Compound & Space group & Case & Theory & Remark & Result \\
\hline
Cl interstitial defect near the interface between SiO$_{2}$ and the underlying Si$_{3}$N$_{4}$ & - & 2.5 Å into the amorphous SiO2 from interface 2, bonded to 1 N at charge +1, bonded to 1 Si at charge -1 & HISS & one site in one model; its depth differs with its charge; the same calculation in HSE06 missed its lab check & transition level above valence band of amorphous Si3N4 (+1/0) 0.63 eV \\
gaseous MnO2 & - & name: manganese dioxide & binary-encounter-Bethe (BEB) theory on G0W0 levels//ωB97X-D3(BJ) & not checked against measurements & peak total electron-impact ionization cross section 6.69 Å²; electron energy at the peak of the ionization cross section 100 eV \\
diffusion of the interstitial F in bulk CsCl-type NiAl & - & - & r2SCAN & not checked against measurements & migration barrier 0.34 eV \\
3C-SiC (F-43m) with Pb on 6.25% of the Si sites (3.0×10²¹ cm⁻³) & - & periodic array of neutral dopants, at the undoped r2SCAN lattice, no spin-orbit coupling & r2SCAN & not checked against measurements & shift on doping of the lowest level into which the valence band edge splits -0.829 eV; spectral weight of the lowest level into which the valence band edge splits 10 %; shift on doping of the second-lowest level into which the valence band edge splits 0.046 eV; spectral weight of the second-lowest level into which the valence band edge splits 81 % \\
Al$_{3}$Ni$_{2}$ & P-3m1 & vacancy-assisted Be migration, on Ni's site, paired with a vacancy of Ni, rich limits set by the pure elements or spontaneous vacancies, ignoring other compounds & optB86b-vdW on r2SCAN geometries & the same calculation in r2SCAN missed its lab check; the whole cell distorts, so it may depend on the cell's size; an upper bound; diffusion in real samples may be far faster & activation energy of diffusion with equilibrium vacancies (Ni-rich) 4.34 eV; activation energy of diffusion with equilibrium vacancies (Al-rich) 2.80 eV \\
interstitial O in amorphous InGaZnO4 of low density (4.75 g/cm³) & - & Fermi level at the conduction band minimum, against ½O2 & HSE06 & a learned potential made the glass; not checked against measurements, and a related check on crystals missed & standard deviation over sites of the formation energy (charge -2) 0.36 eV \\
gaseous PdF2 & - & name: palladium difluoride & binary-encounter-Bethe (BEB) theory on G0W0 levels//ωB97X-D3(BJ) & not checked against measurements; a ground state's spin is unsure & electron-impact ionization rate coefficient (Maxwellian electrons, kT = 2 eV) 6.4e-17 m³/s; electron-impact ionization rate coefficient (Maxwellian electrons, kT = 3 eV) 7.6e-16 m³/s; electron-impact ionization rate coefficient (Maxwellian electrons, kT = 5 eV) 6.6e-15 m³/s; electron-impact ionization rate coefficient (Maxwellian electrons, kT = 10 eV) 4.2e-14 m³/s \\
wurtzite AlN & P63mc & O on N's site next to Si on Al's site, charge 0, Cs symmetry, atom: the defect's O, with 3 Al as neighbours & r2SCAN & - & single-atom (Einstein) wavenumber (stiffest axis, with all other atoms held) 663 cm-1; single-atom (Einstein) wavenumber (middle axis, with all other atoms held) 618 cm-1; single-atom (Einstein) wavenumber (softest axis, with all other atoms held) 386 cm-1 \\
In-Ga-Zn oxide (amorphous, 10:1:1 metal atomic ratio) & - & In atom (bonded to 4 O; to 5 O without the defect; 3.29 Å from the defect) at interstitial H (charge -1; as a hydroxyl; nearest metals In at 2.4 Å, In at 2.5 Å, In at 2.7 Å, In at 2.9 Å and Ga at 3.2 Å) & HSE06 on r2SCAN geometries & such values missed their lab check, which had only other elements; a learned potential made the glass; it may ionize in a larger cell; metals trap two of the electrons, and in HSE06 such forms are almost never as stable as charge +1; includes a lasting rearrangement of the glass & quadrupole coupling C_Q of ¹¹⁵In -249 MHz \\
F/W(110) at a coverage of 1.2 atoms/nm² & - & recoil ejection of WF from the surface, kick along the outward normal to the group WF as a whole with ligands that it shared with its neighbours, which has 10 W-W and 1 F-W bonds to the surface and whose W lies 1.62 Å below the highest atom, 0.85 nm² cell at 0 K, one trajectory after a recoil of 11.43 eV & r2SCAN molecular dynamics & - & magnetic moment within the WF's atomic spheres (at 16.26 fs) 0.00 μB; magnetic moment within the WF's atomic spheres (at 33.6 fs) 0.00 μB; magnetic moment within the WF's atomic spheres (at 51.79 fs) 0.00 μB; magnetic moment within the WF's atomic spheres (at 72.48 fs) 2.55 μB; magnetic moment within the WF's atomic spheres (at 98.46 fs) 2.97 μB; magnetic moment within the WF's atomic spheres (at 131.09 fs) 3.54 μB \\
an adatom of In on free-standing monolayer 1T-HfSe2 & - & - & HSE06 & a carrier spreads over the cell; such sites, shapes and spins missed their lab check & net spin moment (charge 0) 1 μB; distance from the In atom to its nearest neighbour, Se (charge 0) 3.04 Å; height of the In atom above the sheet's outer atomic plane (charge 0) 2.14 Å; Bader charge of the In atom (charge 0) 0.70 e \\
Si$_{2}$CN$_{4}$ & Aea2 & Nb$_{\mathrm{Si}}$ center & DD-RSH-CAM & a further charge may be stable; the carriers may be the host's own; a charge may not be stable; this method missed its lab check & lowest stable charge -3 e \\